Computed values

Within ωB97X-V, the transition state of the gas-phase protolysis Ni(acac)2 + HCOOH → Ni(HCOO)(acac) + Hacac (triplet path; Hacac: acetylacetone (enol), acac: acetylacetonate) is found to have a length of the breaking Ni–O bond of 2.05 Å, a Mayer bond order of the breaking Ni–O bond of 0.54, a length of the breaking H–O bond of 1.49 Å, a Mayer bond order of the breaking H–O bond of 0.21, a Ni···O separation in the nascent bond of 2.07 Å and a Ni–O Mayer bond order (forming bond) of 0.59.